| formula | space group | system | method | remark | total magnetic moment per atom [μB per atom] |
|---|---|---|---|---|---|
| Mn$_2$Ni$_4$Zn$_3$ | C2/m, monoclinic | - | DFT-PBEsol | - | 0.84 |
| EuCrO$_3$ | - | (001) thin film, thickness: approx. 8 Å | DFT-PBEsol | not the ground state | 1.80 |